Computed values

[r2SCAN] CoTe (cobalt telluride) in P63/mmc, no. 194: ρ = 9.004 g/cm³, average nearest-neighbor distance = 2.597 Å, unit-cell parameter a = 3.863 Å, lattice parameter c = 5.324 Å, average nearest-neighbor distance at the 8-coordinate Co site = 2.613 Å; vs expt.: density = 8.77 g/cm³ (B8), a = 3.89, c = 5.36 Å (NiAs type)
[PBEsol] Y2CdSe4 (yttrium cadmium selenide) in P-6m2, no. 187, under 1.5 GPa: ρ = 4.628 g/cm³, average nearest-neighbor distance = 2.670 Å, shortest interatomic distance involving Cd = 2.741 Å
[PBE] BaCaSi4 (barium calcium silicide) in P-3m1, no. 164: ρ = 3.429 g/cm³, average nearest-neighbor distance = 2.671 Å, unit-cell parameter a = 3.990 Å, lattice parameter c = 10.18 Å, average nearest-neighbor distance at the 6-coordinate Ca site = 3.052 Å
[r2SCAN+rVV10] HfGeSn2O8 in Pmm2, no. 25: ρ = 7.835 g/cm³, average nearest-neighbor distance = 1.972 Å, unit-cell parameter a = 3.422 Å, b-axis length = 3.531 Å, lattice parameter c = 10.81 Å, average nearest-neighbor distance at the 4-coordinate Sn site = 1.993 Å
[PBEsol] Cd2SSe in P63mc, no. 186: ρ = 5.265 g/cm³, average nearest-neighbor distance = 2.554 Å, unit-cell parameter a = 4.215 Å, lattice parameter c = 13.77 Å, average nearest-neighbor distance at the 4-coordinate Cd site = 2.582 Å
[PBEsol] CSi2 in Cm: ρ = 2.832 g/cm³, average nearest-neighbor distance = 1.860 Å, unit-cell parameter a = 5.729 Å, b-axis length = 9.962 Å, lattice parameter c = 5.897 Å, β (conventional cell) = 108.2 °
[PBE] TaN (tantalum nitride) in P63mc, no. 186: ρ = 12.30 g/cm³, average nearest-neighbor distance = 1.979 Å, unit-cell parameter a = 3.153 Å, lattice parameter c = 6.112 Å, average nearest-neighbor distance at the 4-coordinate Ta site = 2.081 Å; vs expt.: TaN (phase not stated): density = 14.4 g/cm³
[r2SCAN] Sr2FeWO6 (strontium iron tungsten oxide) in Fm-3m, no. 225: ρ = 6.802 g/cm³, average nearest-neighbor distance = 2.118 Å, unit-cell parameter a = 7.931 Å, average nearest-neighbor distance at the 6-coordinate Fe site = 2.031 Å
[r2SCAN] Sr2SnTiO6 (strontium tin titanium oxide) in Pmm2, no. 25: ρ = 5.692 g/cm³, average nearest-neighbor distance = 2.107 Å, unit-cell parameter a = 3.997 Å, b-axis length = 7.957 Å, lattice parameter c = 4.017 Å, average nearest-neighbor distance at the 6-coordinate Sn site = 2.021 Å
[PBE] intermetallic WPt in P4/mmm, no. 123: ρ = 20.18 g/cm³, average nearest-neighbor distance = 2.745 Å, unit-cell parameter a = 2.745 Å, lattice parameter c = 4.140 Å, average nearest-neighbor distance at the 14-coordinate Pt site = 2.960 Å
[PBEsol] CsCl-type AlPt: ρ = 12.81 g/cm³, average nearest-neighbor distance = 2.654 Å, unit-cell parameter a = 3.065 Å, average nearest-neighbor distance at the 8-coordinate Al site = 2.654 Å; vs expt.: AlPt (P213): density = 12.8 g/cm³ (X-ray)
[PBEsol] In3AlP4 (indium aluminum phosphide) in P-4m2, no. 115: ρ = 4.279 g/cm³, average nearest-neighbor distance = 2.482 Å, unit-cell parameter a = 4.083 Å, lattice parameter c = 11.53 Å, average nearest-neighbor distance at the 4-coordinate In site = 2.534 Å
[PBEsol] Ag2YTe2F in Cmmm, no. 65: ρ = 6.392 g/cm³, average nearest-neighbor distance = 2.688 Å, unit-cell parameter a = 7.834 Å, b-axis length = 9.095 Å, lattice parameter c = 4.221 Å, average nearest-neighbor distance at the 8-coordinate Ag site = 3.170 Å
[PBE] B2 MgAg in Pm-3m, no. 221, (001) plane strained biaxially by +1.5%: ρ = 5.861 g/cm³, average nearest-neighbor distance = 2.898 Å, d_min(Mg–first shell) = 2.898 Å, first-shell Mg bond distance (max.) = 2.898 Å, lattice strain perpendicular to the (001) planes = -1.873 %; vs expt.: unstrained MgAg (beta', Pm-3m): density = 6.013 g/cm³ (single crystal, 350 K)
[PBEsol] intermetallic FeCoPtNi in Pmmm, no. 47: ρ = 12.84 g/cm³, average nearest-neighbor distance = 2.543 Å, unit-cell parameter a = 3.585 Å, b-axis length = 3.607 Å, lattice parameter c = 3.686 Å, average nearest-neighbor distance at the 12-coordinate Pt site = 2.564 Å
[PBE] NaSrLaTeO6 in F-43m, no. 216: ρ = 5.783 g/cm³, average nearest-neighbor distance = 2.140 Å, unit-cell parameter a = 8.160 Å, average nearest-neighbor distance at the 6-coordinate Na site = 2.156 Å